{"formula": "amorphous InGaZnO4 generated with a cooling rate of 3 K/ps", "case": "Zn atom (bonded to 4 O at 1.89 to 2.06 Å), no defects, quench #7", "xc": "r²SCAN with semicore states", "remark": "such values missed their lab check; a learned potential made the glass; the sign means little, as η is near 1", "quadrupole coupling C_Q of ⁶⁷Zn [MHz]": -22.2}